Calculated properties

## CoCp2 adsorbed on hydroxylated monoclinic HfO2(-111), with 2.3 terminal OH and 2.3 bridging OH per nm², coverage 0.76 per nm², intact
r²SCAN+rVV10 results
remark: not checked against measurements
adsorption energy E_ads (negative = exothermic): -1.00 eV

## cyclo[C(CH2CH3)(SiI3)CHCHCHCH] adsorbed on Ru/Si-terminated CsCl-type RuSi(110)
r²SCAN+rVV10//rev-vdW-DF2 results
remark: the same calculation in rev-vdW-DF2 missed its lab check
E_ads (negative if bound): -1.53 eV
E_f (vs. CH₄(g), SiH₄(g), HI(g), H₂(g)): 4.34 eV

## BH3 adsorbed on bare Rh(111), coverage 1.01 per nm², intact
vdW-DF2 results
remark: the same calculation in r2SCAN+rVV10 missed its lab check; counts from the monomer, though the vapour can be largely dimers
adsorption energy E_ads (negative = exothermic): -1.51 eV

## CH₃I* on Si-terminated Mo₃Si(110)
RPBE//rev-vdW-DF2 results
remark: the same calculation in rev-vdW-DF2 missed its lab check
E_ads (negative if bound): -0.14 eV
energy of formation from CH₄(g), HI(g) and H₂(g): 0.59 eV

## 1,2,4-triazole adsorbed on bare Cu(111), coverage 1.14 per nm², intact
r²SCAN+rVV10 results
remark: this method missed its lab check
adsorption energy E_ads (negative = exothermic): -0.95 eV

## bis(1-dimethylamino-2-methyl-2-propoxo)germanium adsorbed on hydroxylated α-Al2O3(0001), with 15.3 bridging OH per nm², coverage 0.73 per nm², intact
r²SCAN+rVV10 results
remark: not checked against measurements
adsorption energy E_ads (negative = exothermic): -1.25 eV

## fluorine adatom on boron-precovered molybdenum (110) (23.2 × 10¹⁴ B atoms/cm²), 1.12 nm² cell
rev-vdW-DF2 results
remark: this method missed its lab check on clean surfaces
E_ads (negative if bound): -5.07 eV
weakening of adsorption relative to the clean surface (positive if weaker): 0.12 eV

## SiHCl₃ adsorbed on H-terminated Si(111), with one H on each top Si atom, coverage 0.87 per nm², intact
HSE06-D3//r²SCAN+rVV10 results
remark: not checked against measurements
adsorption energy E_ads (negative = exothermic): -0.39 eV

## HF adsorbed on α-cristobalite SiO2(101) with 4.9 Si-CH3 per nm², coverage 0.61 per nm², intact
RPA@PBEsol//r²SCAN+rVV10 results
remark: not checked against measurements
adsorption energy E_ads (negative = exothermic): -0.31 eV

## SiClF₃* on TiSi₂(131) (C54 phase, Si/Ti termination, cell with a < b < c)
optB88-vdW//rev-vdW-DF2 results
remark: the same calculation in rev-vdW-DF2 missed its lab check
E_ads (negative if bound): -0.69 eV
E_f (vs. HF(g), SiH₄(g), HCl(g), H₂(g)): -5.51 eV

## CH3CH2NHCH3 adsorbed on Ru(10-15)
rev-vdW-DF2 results
remark: this method missed its lab check
E_ads (negative if bound): -1.77 eV
energy of formation from CH₄(g), NH₃(g) and H₂(g): 0.67 eV

## AlCl₃ on C(100)-(2×1):H with one H per dimer carbon, coverage 0.99 per nm², intact
CCSD(T)-corrected RPA+rSE//r²SCAN+rVV10 results
remark: not checked against measurements; counts from the monomer, though the vapour can be largely dimers
adsorption energy E_ads (negative = exothermic): -0.38 eV

## Hf(NMe2)4 adsorbed on fluorinated rutile TiO2(110), with 5.2 terminal F and 5.2 bridging F per nm², coverage 0.87 per nm², intact
RPBE-D3//r²SCAN+rVV10 results
remark: not checked against measurements; its spin isn't that in which it was relaxed; the gap nearly closes, so it's sensitive to the cell and method; depends on the slab's thickness; the surface is metastable, as it has a lower form; at best metastable, as a reacted form is lower in r2SCAN+rVV10
adsorption energy E_ads (negative = exothermic): -2.47 eV

## Hf(OEt)4 adsorbed on β-Si3N4(0001) with 6.0 NH2 and 6.0 NH per nm², coverage 0.67 per nm², intact
HSE06-D3//r²SCAN+rVV10 results
remark: not checked against measurements; counts from the monomer, though the vapour can be largely dimers
adsorption energy E_ads (negative = exothermic): -1.44 eV

## WOCl₃ on tetragonal WSi₂(112) with Si termination
RPBE//rev-vdW-DF2 results
remark: the same calculation in rev-vdW-DF2 missed its lab check; the surface itself rearranges; some starts fell apart, so it may be short-lived
E_ads (negative if bound): -1.39 eV
formation energy (reference phases: W(s), HCl(g), H₂O(g), H₂(g)): -1.80 eV

## CH₃C(CH₃)O on Ir(111)
rev-vdW-DF2 results
remark: this method missed its lab check
E_ads (negative if bound): -0.82 eV
energy of formation from CH₄(g), H₂O(g) and H₂(g): 2.05 eV